B2 NbRu (Pm-3m) by rev-vdW-DF2 (remark: doubtful: the cell is unstable against strain in DFT) => elastic stiffness c11 138.2 GPa, elastic stiffness c12 298.7 GPa, elastic stiffness c44 72.29 GPa
AuBr (Fm-3m) by MACE-MPA-0 (machine-learned potential) => elastic stiffness c11 46.95 GPa, elastic stiffness c12 54.40 GPa, elastic stiffness c44 7.07 GPa
SrZrPd2P2 (R3m) by PET-OMat-S (machine-learned potential) => elastic stiffness c11 137.9 GPa, elastic stiffness c12 61.99 GPa, elastic stiffness c13 58.23 GPa, elastic stiffness c33 95.56 GPa, elastic stiffness c44 -3.96 GPa
Sb2O3 (P-3m1) by DFT (PBE) (remark: doubtful: the cell is unstable against strain in DFT) => elastic stiffness c11 145.6 GPa, elastic stiffness c12 138.6 GPa, elastic stiffness c13 91.78 GPa, elastic stiffness c33 134.2 GPa, elastic stiffness c44 -110.0 GPa